Simulation summary

Within transition-state theory on rev-vdW-DF2//r2SCAN+rVV10, tricarbonyl(trimethylenemethane)ruthenium adsorbed on a full inhibitor layer of butyltrihydroxysilane (bound by Si(nBu)(OH)3 → SiC4H11O3* + H*; 2.8 per nm²) on methylated amorphous SiO2 (a model of SiOCH), with 2.8 Si-CH3 and 1.4 OH per nm² (1.45 nm² cell) (remark: not checked against measurements; one patch of a glass that a learned potential made; the slab may have a lower form; with estimated vibrations) is found to have a base-10 logarithm of the rate constant for desorption of the intact molecule in s⁻¹ at 150 °C of 12.4.